PrThPd<sub>6</sub> (space group Fm-3m) by r2SCAN, for the best-conducting or the mean polarisation → ħω_p of the lowest plasmon (most conductive polarisation or polarisation average) 0.94 eV
LiHg3 (space group P63/mmc) by r2SCAN, for the best-conducting or the mean polarisation → ħω_p of the lowest plasmon (most conductive polarisation or polarisation average) 7.88 eV
Mg<sub>4</sub>Ni (space group I4/m) by r2SCAN+rVV10, for the best-conducting or the mean polarisation → ħω_p of the lowest plasmon (most conductive polarisation or polarisation average) 11.65 eV
Hg8In (space group C2/m) by r2SCAN, for the best-conducting or the mean polarisation (remark: above a zero of ε1 at 1.37 eV that is too damped to count) → ħω_p of the lowest plasmon (most conductive polarisation or polarisation average) 7.63 eV
HfCuGeAs (space group P4/nmm) by r2SCAN, for the best-conducting or the mean polarisation (remark: above a zero of ε1 at 1.53 eV that is too damped to count) → ħω_p of the lowest plasmon (most conductive polarisation or polarisation average) 18.45 eV
Zr<sub>2</sub>Se<sub>2</sub>S (space group C2/m) by r2SCAN, for the best-conducting or the mean polarisation (remark: above a zero of ε1 at 1.97 eV that is too damped to count) → ħω_p of the lowest plasmon (most conductive polarisation or polarisation average) 19.49 eV
Sc<sub>3</sub>SbSe<sub>2</sub> (space group C2/c) by r2SCAN, for the best-conducting or the mean polarisation (remark: above a zero of ε1 at 1.48 eV that is too damped to count) → ħω_p of the lowest plasmon (most conductive polarisation or polarisation average) 17.37 eV
HfTiN (space group Cmmm) by r2SCAN, for the best-conducting or the mean polarisation (remark: above a zero of ε1 at 1.61 eV that is too damped to count) → ħω_p of the lowest plasmon (most conductive polarisation or polarisation average) 14.92 eV
KBaGa (space group P-3m1) by r2SCAN, for the best-conducting or the mean polarisation (remark: above a zero of ε1 at 1.34 eV that is too damped to count) → ħω_p of the lowest plasmon (most conductive polarisation or polarisation average) 7.23 eV
C14 Nb<sub>2</sub>Co<sub>3</sub>Si by r2SCAN, for the best-conducting or the mean polarisation (remark: above a zero of ε1 at 1.52 eV that is too damped to count) → ħω_p of the lowest plasmon (most conductive polarisation or polarisation average) 22.92 eV
ScGe2 (space group Cmmm) by r2SCAN, for the best-conducting or the mean polarisation (remark: above a zero of ε1 at 1.10 eV that is too damped to count) → ħω_p of the lowest plasmon (most conductive polarisation or polarisation average) 16.55 eV
CaNiRuB<sub>2</sub> (space group C2/c) by r2SCAN, for the best-conducting or the mean polarisation (remark: above a zero of ε1 at 0.87 eV that is too damped to count) → ħω_p of the lowest plasmon (most conductive polarisation or polarisation average) 14.55 eV
Sc<sub>4</sub>Bi<sub>3</sub>Se (space group Cmmm) by r2SCAN, for the best-conducting or the mean polarisation (remark: above a zero of ε1 at 0.69 eV that is too damped to count) → ħω_p of the lowest plasmon (most conductive polarisation or polarisation average) 15.72 eV
Fe<sub>4</sub>Al<sub>3</sub>Si (space group I4/mmm) by r2SCAN, for the best-conducting or the mean polarisation (remark: above a zero of ε1 at 2.56 eV that is too damped to count) → ħω_p of the lowest plasmon (most conductive polarisation or polarisation average) 19.70 eV
Nb3Mo3AlSn (space group R3) by r2SCAN+rVV10, for the best-conducting or the mean polarisation (remark: above a zero of ε1 at 1.59 eV that is too damped to count) → ħω_p of the lowest plasmon (most conductive polarisation or polarisation average) 20.29 eV
Pt<sub>2</sub>InTe<sub>3</sub> (space group P-3m1) by r2SCAN, for the best-conducting or the mean polarisation (remark: above a zero of ε1 at 0.38 eV that is too damped to count) → ħω_p of the lowest plasmon (most conductive polarisation or polarisation average) 16.80 eV
Sc<sub>4</sub>GeS<sub>2</sub> (space group R-3m) by r2SCAN+rVV10, for the best-conducting or the mean polarisation (remark: above a zero of ε1 at 0.74 eV that is too damped to count) → ħω_p of the lowest plasmon (most conductive polarisation or polarisation average) 17.15 eV
Sc<sub>4</sub>BSe<sub>3</sub> (space group R-3m) by r2SCAN, for the best-conducting or the mean polarisation (remark: above a zero of ε1 at 1.46 eV that is too damped to count) → ħω_p of the lowest plasmon (most conductive polarisation or polarisation average) 10.88 eV
Ba<sub>3</sub>Pd<sub>2</sub>Au<sub>3</sub> (space group Cmcm), wavelength: 633, thickness: 10 by PBEsol, for the best-conducting or the mean polarisation (remark: above a zero of ε1 at 1.53 eV that is too damped to count) → ħω_p of the lowest plasmon (most conductive polarisation or polarisation average) 7.85 eV
Zr<sub>2</sub>TaTe<sub>6</sub> (space group C2/m) by r2SCAN, for the best-conducting or the mean polarisation (remark: above a zero of ε1 at 0.87 eV that is too damped to count) → ħω_p of the lowest plasmon (most conductive polarisation or polarisation average) 17.20 eV
CrB-type YGe by r2SCAN, for the best-conducting or the mean polarisation (remark: above a zero of ε1 at 1.38 eV that is too damped to count) → ħω_p of the lowest plasmon (most conductive polarisation or polarisation average) 15.13 eV
UNiGe (space group Pnma) by r2SCAN, for the best-conducting or the mean polarisation → ħω_p of the lowest plasmon (most conductive polarisation or polarisation average) 15.87 eV
InPbBi (space group Pnma) by r2SCAN+rVV10, for the best-conducting or the mean polarisation → ħω_p of the lowest plasmon (most conductive polarisation or polarisation average) 11.94 eV
Ta2V2AuC3 (space group P63/mmc) by r2SCAN, for the best-conducting or the mean polarisation (remark: above a zero of ε1 at 0.36 eV that is too damped to count) → ħω_p of the lowest plasmon (most conductive polarisation or polarisation average) 12.05 eV
Ta<sub>2</sub>B (space group I4/mcm) by r2SCAN, for the best-conducting or the mean polarisation (remark: above a zero of ε1 at 2.12 eV that is too damped to count) → ħω_p of the lowest plasmon (most conductive polarisation or polarisation average) 22.53 eV
Mg9Ag11In4 (space group Cmmm) by r2SCAN, for the best-conducting or the mean polarisation → ħω_p of the lowest plasmon (most conductive polarisation or polarisation average) 9.02 eV
Nd4AsTe3 (space group Cmmm) by r2SCAN+rVV10, for the best-conducting or the mean polarisation (remark: above a zero of ε1 at 1.82 eV that is too damped to count) → ħω_p of the lowest plasmon (most conductive polarisation or polarisation average) 15.42 eV
La<sub>3</sub>RhSn (space group Pnma) by r2SCAN, for the best-conducting or the mean polarisation (remark: above a zero of ε1 at 0.41 eV that is too damped to count) → ħω_p of the lowest plasmon (most conductive polarisation or polarisation average) 11.80 eV
Zr<sub>2</sub>Se<sub>3</sub> (space group C2/m), wavelength: 633, thickness: 10 by r2SCAN, for the best-conducting or the mean polarisation (remark: above a zero of ε1 at 1.97 eV that is too damped to count) → ħω_p of the lowest plasmon (most conductive polarisation or polarisation average) 19.43 eV
Zr<sub>5</sub>Si<sub>2</sub>Bi (space group I4/mcm) by r2SCAN, for the best-conducting or the mean polarisation (remark: above a zero of ε1 at 1.07 eV that is too damped to count) → ħω_p of the lowest plasmon (most conductive polarisation or polarisation average) 17.08 eV
Dy<sub>4</sub>SnTe<sub>3</sub> (space group I4/mmm) by r2SCAN+rVV10, for the best-conducting or the mean polarisation (remark: above a zero of ε1 at 1.35 eV that is too damped to count) → ħω_p of the lowest plasmon (most conductive polarisation or polarisation average) 15.95 eV
Nb<sub>2</sub>S (space group C2/m) by r2SCAN, for the best-conducting or the mean polarisation (remark: above a zero of ε1 at 1.04 eV that is too damped to count) → ħω_p of the lowest plasmon (most conductive polarisation or polarisation average) 22.18 eV